- Si (Fd-3m), Sb on Si's site at the Frank partial of vacancy type, Burgers vector 1/3⟨111⟩, line along ⟨110⟩, fault plane (111), core structure: 5/7 ring, with every atom fourfold, one defect per 15.4 Å of line: r²SCAN (remark: this method missed its lab check) binding energy to the dislocation in charge state +1 (positive = attractive) 0.49 eV
- W (Im-3m), Y on W's site at the ⟨100⟩ edge dislocation, Burgers vector ⟨100⟩, line along ⟨011⟩, glide plane (011), one defect per 8.9 Å of line: RPBE on PBEsol geometries (remark: the same calculation in r2SCAN missed its lab check) defect–dislocation binding energy, positive for attraction 2.89 eV
- InP (F-43m), Se on P's site at the In core of the 90° Shockley partial, Burgers vector 1/6⟨112⟩, line along ⟨110⟩, glide plane (111), core structure: glide set, with the double-period reconstruction, one defect per 16.7 Å of line: r²SCAN (remark: this method missed its lab check in Si; includes the potential of a charged line, which depends on the cell) binding energy to the dislocation (positive = attractive) at a Fermi level 0.54 eV above the VBM 0.51 eV, binding energy to the dislocation (positive = attractive) at a Fermi level 1.03 eV above the VBM 0.51 eV
- GaAs (F-43m), O on As's site at the Ga core of the perfect 60° dislocation, Burgers vector 1/2⟨110⟩, line along ⟨110⟩, glide plane (111), core structure: glide set, with a 5/7 ring and a single period, one defect per 16.0 Å of line: HSE06 on r2SCAN geometries (remark: the same calculation in r2SCAN missed its lab check in Si; includes the potential of a charged line, which depends on the cell) segregation energy from the bulk (charge state +1) to the dislocation core (charge state -1), Fermi level at mid-gap, sign chosen so that positive means attraction 1.51 eV, binding energy to the dislocation in charge state +1 (positive = attractive) 1.01 eV, binding energy to the dislocation in charge state -1 (positive = attractive) 2.10 eV
- Ge (Fd-3m), Pt on Ge's site at the 90° Shockley partial, Burgers vector 1/6⟨112⟩, line along ⟨110⟩, glide plane (111), core structure: glide set, with the double-period reconstruction, one defect per 16.1 Å of line: r²SCAN (remark: this method missed its lab check in Si) segregation energy from the bulk (charge state 0) to the dislocation core (charge state -2), Fermi level at mid-gap, sign chosen so that positive means attraction 0.86 eV, binding energy to the dislocation in charge state 0 (positive = attractive) 0.85 eV, binding energy to the dislocation in charge state -1 (positive = attractive) 1.04 eV
- Nb (Im-3m), Ru on Nb's site at the 1/2⟨111⟩ edge dislocation, b = 1/2⟨111⟩, ξ ∥ ⟨112⟩, (110) glide plane, defect repeated periodically every 8.0 Å along the line: r2SCAN on PBEsol geometries (remark: this method missed its lab check in other metals) defect–dislocation binding energy, positive for attraction 0.11 eV
- SiC (F-43m), W on Si's site at the Si core of the 90° Shockley partial, Burgers vector 1/6⟨112⟩, line along ⟨110⟩, glide plane (111), core structure: glide set, with the double-period reconstruction, one defect per 12.3 Å of line: HSE06 on r2SCAN geometries (remark: the same calculation in r2SCAN missed its lab check in Si) binding energy to the dislocation in charge state +1 (positive = attractive) 1.01 eV, binding energy to the dislocation in charge state +2 (positive = attractive) 0.65 eV, binding energy to the dislocation in charge state 0 (positive = attractive) 1.25 eV
- AlN (P63mc), Y on Al's site at the perfect basal screw dislocation, Burgers vector 1/3⟨11-20⟩, line along ⟨11-20⟩, core structure: shuffle set, in the middle of a six-membered ring, one defect per 12.4 Å of line: r²SCAN (remark: this method missed its lab check in Si) binding energy to the dislocation in charge state 0 (positive = attractive) 2.10 eV
- AlSb (F-43m), Si on Sb's site at the Al core of the 30° Shockley partial, Burgers vector 1/6⟨112⟩, line along ⟨110⟩, glide plane (111), core structure: glide set, with its core atoms paired along the line, one defect per 17.5 Å of line: dielectric-dependent r2SCAN hybrid on r2SCAN geometries (remark: the same calculation in r2SCAN missed its lab check in Si; only the best place tried, as it's hardly bound or is repelled; includes the potential of a charged line, which depends on the cell) binding energy to the dislocation in charge state -1 (positive = attractive) -0.05 eV